Ba3TiO5 (010) in Amm2 by r²SCAN => surface energy γ 0.67 J/m²
CaPbSe2 in R-3m by r²SCAN+rVV10 => modulus of rigidity 32 GPa, E 80 GPa
LiZrPtIn in F-43m, carriers: holes by full matrix elements in PBEsol, on HSE06's bands => hole mobility μh (full matrix elements) 41 cm²/(V s)
AgNbO3 in Pbcm by r²SCAN => κL along the highest-κ direction at 300 K (r2SCAN, BTE) 4.05 W/(m·K)
LiSnS in C2/m by r²SCAN => crystal density 3.41 g/cc, energy above the convex hull of competing phases 91 meV/atom, cohesive energy 3.42 eV per atom
LiGe in Cmcm by GGA-PBEsol => modulus of rigidity 18 GPa, E 47 GPa
MgBeMn2Ga4Mo3O16 in P3m1 by Boltzmann equation in r²SCAN (remark: without scattering by spins) => highest-to-lowest directional ratio of lattice thermal conductivity κl at 300 K obtained by solving the BTE with r2SCAN force constants 1.60, worst-direction phonon thermal conductivity kph at 300 K (Boltzmann transport, r2SCAN) 6.80 W/(m·K), κl,avg at T = 300 K (r²SCAN) 9.5 W/(m·K)
BaNiO2 in Cmcm, temperature: 600, bands: hse06, carriers: holes, doping: 19 by strained cells' stresses (r²SCAN+U) => longitudinal modulus used as AMSET input 126 GPa